First-principles data

amorphous oxide with a metal composition of In:Ga:Zn = 2:2:1, O atom (neighbours Zn at 1.91 Å (which has 4 O), In at 2.14 Å (6 O), In at 2.18 Å (5 O), In at 2.25 Å (6 O)), defect-free, quenched sample 1, 1 eV broadening, energy scale calibrated to ZnO's measured peak / r2SCAN with a full core hole (remark: not checked against measurements; a learned potential made the glass) / oxygen K-edge photoabsorption cross section at peak 1 of 3 0.80 Mb / O K-edge absorption cross section at the 2nd of 3 peaks 0.94 Mb / absolute height of the 3rd of 3 oxygen K-edge absorption peaks 0.42 Mb
(0001) surface of β-Si$_3$N$_4$ with 6.0 OH and 6.0 NH groups per square nanometre, reaction O-H* + SiMe3(NMe2) → O-SiMe3* + HNMe2 (SiMe3(NMe2) = (dimethylamino)trimethylsilane), 1.50 nm² cell, gas at 10 Pa / transition-state theory on optB88-vdW//r2SCAN+rVV10 (remark: not checked against measurements; the slab has a lower form) / Arrhenius activation energy for desorption of the gaseous product at 250 °C 0.44 eV / decadic logarithm of the rate constant for release of the gaseous product from the surface in s⁻¹ at 250 °C 12.1
gaseous PH(CF3), name: hydrido(trifluoromethyl)phosphorus / ωB97M-V without VV10//ωB97X-D3(BJ) (remark: not checked against measurements) / mean static electronic polarizability ⟨α⟩ 6.31 Å³
reaction Al(Me-amd)(C2H5)* → Al(Me-amd)* + C2H5* on Al-terminated RuAl(100), Me-amd: N,N'-dimethylacetamidinate / r2SCAN+rVV10//rev-vdW-DF2 (remark: the same calculation in rev-vdW-DF2 missed its lab check) / energy barrier for the surface reaction from the adsorbed initial state 1.08 eV